Formula & Symmetry & System & Theory & Remark & Result \\
\hline
aqueous Si-O scission with OH⁻ as the etching species (SiF3-OSi(OSiH3)3 cluster for SiO2) & - & 3 further explicit waters, etchant at 1 mol/L, associative path & ωB97M-V/SMD//B3LYP-D4 & this method missed its lab check & electronic energy change on forming the reactant complex from the isolated reactants -31.5 kJ/mol; electronic energy of intermediate 1 (adduct) referenced to the infinitely separated reactants -181.5 kJ/mol; electronic energy of TS2 (Si–O bond formation) relative to separated reactants -150.4 kJ/mol; electronic energy change on forming the second intermediate (an adduct) from the isolated reactants -165.7 kJ/mol; electronic energy of the third transition state relative to the separated reactants (Si-O breaks and 3 H transfers) -109.4 kJ/mol; ΔEel(separated reactants → product complex) -166.8 kJ/mol \\
Pca2₁ HfO2 with 6.25% C on the cation sites & - & stress-free, one quasi-random Hf30C2O64 cell, single domain, axis 1 the long one and 3 along the polarization as counted from fluorite & DFT (LDA) & not checked against measurements & 33 component of the piezoelectric strain tensor d -0.9 pm/V; 31 component of the piezoelectric strain tensor d -1.6 pm/V; 32 component of the piezoelectric strain tensor d -1.7 pm/V; 15 component of the piezoelectric strain tensor d -1.5 pm/V; 24 component of the piezoelectric strain tensor d 6.9 pm/V; effective d33,f of a film clamped by its substrate, along c -2.04 pm/V \\
non-crystalline InGaZnO4 formed by cooling at 270 kelvin per picosecond & - & Zn atom (bonded to 4 O; 3.12 Å from the defect) at an O vacancy (charge +2; the missing O was bonded to 1 In, 1 Ga and 1 Zn; nearest metals Ga at 1.7 Å, Zn at 2.4 Å, In at 2.9 Å, Zn at 3.1 Å and In at 3.6 Å) & DFT-r2SCAN & not checked against measurements; a learned potential made the glass; the structure isn't a minimum in HSE06; without the cell's charged background, about 0.2 eV higher per unit of positive charge; with the core hole its sign may differ & initial-state Zn 1s core-level binding energy shift relative to the Zn average in the defect-free film -0.11 eV; ΔEB(Zn 1s, initial state) with respect to the same site in the defect-free cell -0.37 eV \\
LiSn & P2/m & r2SCAN structure, axes b < a < c & r²SCAN + spin-orbit coupling & - & average Fermi velocity 11.7 ×10⁵ m/s \\
CH adsorbed on Al/Ni-terminated NiAl(110) & - & - & rev-vdW-DF2 & - & shortest C–Ni bond length between adsorbate and surface 1.94 Å; shortest C–Al bond length between adsorbate and surface 2.10 Å; C–H bond distance in the adsorbate 1.11 Å \\
Mo & Im-3m, No. 229 & in tension along [211], other stresses relaxed & DFT-PBEsol & - & σ_true (tension, ε = 1%) 3.01 GPa; σ_true (tension, ε = 2.5%) 7.14 GPa; σ_true (tension, ε = 5%) 13.1 GPa; σ_true (tension, ε = 7.5%) 17.9 GPa; σ_true (tension, ε = 10%) 21.8 GPa; σ_true (tension, ε = 12.5%) 24.3 GPa \\
amorphous indium gallium zinc oxide with an atomic ratio of In:Ga:Zn = 4:2:3 & - & O atom (bonded to 1 Ga and 2 Zn at 1.83 to 2.04 Å), defect-free, quenched sample 5 & r²SCAN with semicore states & such values missed their lab check; a learned potential made the glass & nuclear quadrupole coupling constant C_Q of ¹⁷O -4.32 MHz \\
t-phase (P42/nmc) ZrO2 with La and Ce dopants on 12.5% and 6.25% of the cation sites and compensating vacancies on 3.12% of the O sublattice & - & stress-free, one quasi-random Zr26La4Ce2O62 cell & DFT (LDA) & the same calculation in r2SCAN+rVV10 missed its lab check; the polar phase is strongly distorted; the tetragonal cell is distorted, and is tetragonal only on average & E − E_Pca2_1 -31.4 meV per formula unit \\
gas-phase reaction Ti(OMe)3(SMe) → Ti(OMe)3 + SMe & - & - & a collision-limit estimate on r²SCAN-D4//PBE0-D3(BJ) & not checked against measurements & upper limit of log10 k∞ (k∞ in s⁻¹) at 200 °C -12.6; upper limit of log10 k∞ (k∞ in s⁻¹) at 300 °C -6.9; upper limit of log10 k∞ (k∞ in s⁻¹) at 400 °C -2.8 \\
reaction Nb(N(CH3)2)5(g) + Si2Cl6(g) + 1/2 H2(g) → NbSi2(s) + 5 HCN(g) + 5 CH4(g) + 6 HCl(g) & - & - & r²SCAN+rVV10//rev-vdW-DF2 & this method missed its lab check, putting depositions too far uphill & electronic energy of reaction 10.69 eV; Gibbs free energy of reaction at 200 °C and 1 bar partial pressure of each gas -0.05 eV; Gibbs free energy of reaction at 300 °C and 1 bar partial pressure of each gas -2.01 eV; Gibbs free energy of reaction at 400 °C and 1 bar partial pressure of each gas -3.97 eV \\
near-interfacial H_i defect in an a-HfO2/a-InGaZn4O7 stack & - & 3.4 Å into the amorphous InGaZn4O7 from interface 1, bonded to 1 O at charge +1, bonded to 2 Zn at charge -1 & TASK & one site in one model; a charge may be bound only by the small cell; the same calculation in HSE06 missed its lab check & spacing of the (q/q−1) and (q+1/q) charge transition levels, U_eff = ε(q/q−1) − ε(q+1/q), at q = 0 -4.17 eV \\
gas-phase release of a singly charged bromine cation from SiFClBr⁺ to form SiFCl & - & - & ωB97M-V//ωB97X-D3(BJ) & not checked against measurements & dissociation energy D_0 5.60 eV \\